First-principles data

compound; symmetry; case; functional; remark; result
hexagonal La2O3; -; strontium–hydrogen complex (Sr_La–H_i), charge -1, spin 1/2, about Cs symmetry, nucleus: O with 3 La at 2.32 to 2.41 Å, 1 Sr at 2.44 Å and 1 H at 2.47 Å, 2.47 Å from the atom with the most spin, mean of 2 alike; PBEsol on HSE06 geometries; this charge is never the stable one; "a_iso(¹⁷O) -8.83 MHz; uniaxial hyperfine constant b of the oxygen-17 nucleus (A∥ = a + 2b) -11.2 MHz; ¹⁷O quadrupole coupling constant 0.59 MHz; Voronoi spin population of the atom 0.069 electrons"
hexagonal Ru; P63/mmc; F randomly substituted for Ru, c = 3.1/100 per lattice site, no phonons, direction-averaged; PBEsol + Kubo-Greenwood; many defects may have changed form on relaxing; "residual resistivity ρ_0 24.8 uOhm cm; ratio of residual resistivity ρ_0 to defect content 7.9 μΩ cm per % of sites"
OH on As's site in free-standing monolayer arsenene (buckled honeycomb); -; -; rev-vdW-DF2; "depends on the cell's size; not checked against measurements"; "formation energy when neutral (from O2 gas, H2 gas and solid As) -0.92 eV; formation energy of the neutral defect, with As referenced to the monolayer and other species to their elemental phases -0.80 eV"
Mo substituting for Ti at the (131) twin boundary in C54 TiSi2; -; substituting on the most open Ti site, one solute atom per 0.73 nm², with a the shortest axis and c the longest; r2SCAN meta-GGA; not checked against measurements; impurity segregation energy with respect to a substitutional lattice site in bulk TiSi2 (negative if bound) 0.47 eV
NbN; P-6m2; Sn migration by the vacancy mechanism, on N's site, paired with a vacancy of N; r2SCAN meta-GGA; -; "Bader charge on Sn at the saddle point -0.20 e; μ(Sn) at the transition state 0.02 μB; defect relaxation volume in the saddle-point configuration 22.6 Å^3; shortest Sn-N interatomic distance at the saddle point 2.20 Å; shortest Sn-Nb interatomic distance at the saddle point 2.41 Å"
cubic TiN; Fm-3m; bismuth atom occupying a titanium lattice site; PBEsol on r²SCAN geometries; not checked against measurements; heat of solution of bismuth (references: bulk Bi and bulk Ti) 9.62 eV
GaP; -; hafnium atom occupying a gallium lattice site, charge -1, spin 1, about C3v symmetry, nucleus: P with 3 Ga at 2.34 Å and 1 Hf at 2.49 Å, 2.49 Å from the atom with the most spin; r²SCAN on HSE06 geometries; -; Voronoi spin population of the atom 0.055 electrons
gas-phase dissociative ionization e⁻ + Ti(OMe)4(SMe2) → Ti(OMe)4 + Me2S⁺ + 2 e⁻; -; -; PBE0-D3(BJ)//ωB97X-D3(BJ); not checked against measurements; minimum energy thermochemically required for the reaction at 0 K 8.75 eV
the aqueous cleavage of the Si-N bond of Si(NH2)3-NH2 (a cluster model of silicon nitride) by OH⁻; -; 2 further explicit waters, etchant at 1 mol/L, associative path; r²SCAN-D4/SMD//B3LYP-D4; "this method missed its lab check; ωB97M-V's Si-N barriers are far below those from measured etch rates"; "activation free energy at 25 °C (largest rise from the reactants or any earlier minimum) 68.4 kJ mol⁻¹; log₁₀(k_TST/s⁻¹) per bond (25 °C, [etchant] = 1 M) 0.8"
amorphous InGaO_x (In/Ga = 1/2); -; "Ga atom (with a share of the trapped electrons; neighbours O at 1.85, 1.86 and 2.00 Å; nearest metal In at 2.79 Å; 1.47 Å from the defect) at an O vacancy (charge 0; the missing O was bonded to 2 In and 1 Ga; nearest metals Ga at 1.5 Å, In at 1.8 Å, In at 2.3 Å, Ga at 3.4 Å and Ga at 3.4 Å)"; r²SCAN ΔSCF; "not checked against measurements; a learned potential made the glass"; ΔBE(Ga 2p) relative to the Ga mean in the defect-free film -0.43 eV
amorphous HfO2 with 6.7 OH groups/nm²; -; "surface O atom (bonded to 2 Hf, and to Si of the adsorbate; 1.3 Å below the adsorbate-free surface's top heavy atom) beside intact adsorbed SiMe2Cl2, coverage = 0.84/nm2"; PBEsol ΔSCF on r²SCAN+rVV10 geometries; "its lab check passed, but had no case like this; one small patch, and a learned potential made the glass; at best metastable, as a reacted form is lower; a bond of the surface opens"; "O 1s binding energy (referenced to the vacuum level of the adsorbate-free surface, calibrated to one measured line) 535.79 eV; ΔE_B(O 1s) relative to the substrate line 1.27 eV"
MgO; -; fluorine–titanium complex (F_O–Ti_Mg), charge +1, spin 1, about C4v symmetry, nucleus: O with 6 Mg at 2.08 to 2.15 Å, 3.62 Å from the atom with the most spin, mean of 4 alike; HSE06 hybrid DFT; -; "smallest-magnitude principal value of the ¹⁷O hyperfine tensor 0.13 MHz; ¹⁷O principal hyperfine coupling constant (middle by magnitude) 0.17 MHz; largest-magnitude principal value of the ¹⁷O hyperfine tensor -0.63 MHz; core correction A_1c to the ¹⁷O Fermi-contact hyperfine coupling 0.03 MHz"
otherwise bare Si(001)-(2×1) strained +3.0% in plane; -; "reaction SiH2Cl* → SiHCl* + H* (decomposition of an adsorbed fragment; the group's H moves to a surface Si atom that is three or more bonds from its site, and its Si atom bonds to a surface Si atom that is two bonds from its site) at the two atoms of one dimer (Si-SiH2Cl and Si-Cl), cell cross-section 2.51 nm² parallel to the surface"; HSE06-D3(BJ)//r²SCAN+rVV10; "not checked against measurements; a bare dimer is flat rather than buckled in some state; on this stretched face a flat dimer may be lower; the reference surface relaxed to a lower form"; "reaction energy ΔE -0.74 eV; ΔE to the best-site product found -0.68 eV"
β-Ga2O3; C2/m; Os on Ga's site, charge +1, spin 1, on the Ga site with 6 O at a mean 2.00 Å, about Cs symmetry, nucleus: Ga with 6 O at 1.92 to 2.09 Å, 3.11 Å from the atom with the most spin, mean of 2 alike; HSE06 hybrid DFT; the isotropic part lacks core polarization; "principal value of A(⁶⁹Ga) closest to zero -12.6 MHz; intermediate-magnitude principal value of the ⁶⁹Ga hyperfine tensor -13.8 MHz; gallium-69 hyperfine parameter along the principal axis of strongest coupling -14.1 MHz"
Mg substituting for Ti at the coincidence interface of C54 TiSi2(001) with Si-terminated 3C-SiC(111); -; one solute atom per 0.59 nm², matched at 3:7 surface cells, rotated by 10.7°, SiC strained by 1.6% and 1%, with a the shortest axis and c the longest; r2SCAN meta-GGA; "not checked against measurements; an idealized interface, with no sites tried inside the SiC"; ΔE_seg for the lowest-energy segregation site, bulk TiSi2 substitutional reference (negative = attractive) -1.28 eV
zinc-blende GaAs; F-43m; interstitial W, neutral; HSE06 (partly with r²SCAN force constants) + T-matrix; "not checked against measurements; from a small supercell, whose images affect the defect strongly"; lowest resonant phonon-scattering frequency, sharp or broad, from the scattering phase shifts 1.9 THz
4H-SiC; P63mc; Sc on Si's site next to Sc on Si's site, on the quasi-cubic site of Si and the quasi-cubic site of Si, net spin 1 μB at charge -1 and 0 μB at charge -2; r2SCAN meta-GGA; "the pair isn't bound at some charges; such barriers missed their lab check, and real ones can be far lower"; height of the crossing point above the initial-state minimum in the configuration coordinate diagram, electron capture at q = -1 1.87 eV
AlN(0001) with 75% of the top-layer Al atoms terminated by OH and 25% by H2O; -; etch step *Al + *OH + HCl(g) → *Al-Cl + H2O(g) (HCl turning OH into H2O), computational cell spanning 1.00 nm² in the surface plane; r²SCAN+rVV10; "other bonds change too; the polar slab has an unscreened field; the surface is metastable, as it has a lower form"; change in outward dipole moment per cell after the reaction step and removal of any gaseous product, relative to the surface before the step -0.09 e Å
ZnO; -; gold atom occupying a zinc lattice site, spin magnetic moments of 0 and 1 μB in charge states +1 and 0, respectively; DD-r²SCAN; "a lower electronic state was found; one vibration describes it poorly; such values missed their lab check"; "Huang–Rhys factor on the q = +1 potential energy surface, starting from the q = 0 structure 29; effective phonon frequency ħΩ for charge state +1 in the +1/0 configuration coordinate diagram 39 meV; Huang–Rhys factor on the q = 0 potential energy surface, starting from the q = +1 structure 47; effective phonon frequency ħΩ for charge state 0 in the +1/0 configuration coordinate diagram 41 meV"
atomic S on the Al-terminated γ-TiAl(110) surface; -; indices of the four-atom cell, 1.5 S atoms/nm², most stable site; rev-vdW-DF2; -; "wavenumber ν̃ of the lowest of three localised sulfur vibrations in a static lattice 133 cm⁻¹; median of the three sulfur vibration frequencies in the rigid-lattice approximation 243 cm⁻¹; S vib. freq. (fixed host, max. of 3 modes) 257 cm⁻¹"
amorphous In-Ga-Zn oxide (In:Ga:Zn = 5:1:6); -; "nearest metal to an H on metal at an O vacancy holding one H (charge -1; with two electrons trapped on metals)"; HSE06 ΔSCF on r²SCAN geometries; "not checked against measurements; a learned potential made the glass; without the cell's charged background, about 0.2 eV higher per unit of positive charge; most sites may ionize in a larger cell; some sites include a lasting rearrangement of the glass; most sites are probably less stable than at charge +1"; "average In 3d binding energy shift for 8 sites occupied by In, with respect to the In average in the defect-free film -0.09 eV; min. ΔBE(In 3d) (8 In sites, vs. mean In BE of the defect-free film) -0.51 eV; ΔBE(In 3d) relative to the In mean in the defect-free film (max of 8 In sites) 0.23 eV"
amorphous InGaO_x (In/Ga = 1/1); -; "O atom (bonded to 3 In and 1 Ga; to 3 In without the defect; 2.69 Å from the defect) at an O vacancy holding one H (charge -1; as H on metal; the missing O was bonded to 3 In and 1 Ga; nearest metals Ga at 1.9 Å, In at 2.4 Å, In at 2.6 Å, In at 2.7 Å and In at 3.1 Å)"; LAK on r²SCAN geometries; "such values missed their lab check; a learned potential made the glass; it may ionize in a larger cell; metals trap two of the electrons, and in HSE06 such forms are almost never as stable as charge +1; includes a lasting rearrangement of the glass"; ¹⁷O quadrupole coupling C_Q (eQV_zz/h) -1.60 MHz
aqueous Si-O scission with H3PO4 as the etching species (Si(OSiH3)2(OCH3)-OSiH3 cluster for SiO2); -; 3 extra explicit H2O, [etchant] = 1 M, associative pathway; ωB97M-V/SMD//B3LYP-D4; this method missed its lab check; "Gibbs free energy of association of the separated reactants into the reactant complex at 25 °C 23.4 kJ mol⁻¹; G(TS1) − G(separated reactants) for Si–O formation at 25 °C 57.4 kJ mol⁻¹; ΔG of the first intermediate (adduct) vs. separated reactants at 25 °C 53.2 kJ mol⁻¹; G_rel of the 2nd TS (H transfer, 25 °C, reference: reactants at infinite separation) 71.8 kJ mol⁻¹; relative free energy at 25 °C of the adduct formed as the second intermediate, with the sum of the isolated reactants set to zero 67.4 kJ mol⁻¹; Gibbs energy ΔG at 25 °C of the third intermediate (an adduct) referenced to infinitely separated reactants 71.2 kJ mol⁻¹"
oxygen vacancy with N added, close to the interface between SiO2 and Si(001) (model 3); -; a-SiO2 side of interface 1, d = 5.6 Å; HISS; "one site in one model; shallow levels aren't counted"; "charge state of lowest formation energy with E_F at the silicon valence band edge 0.00 e; stable charge state with the Fermi level at the conduction band minimum of Si -1 e"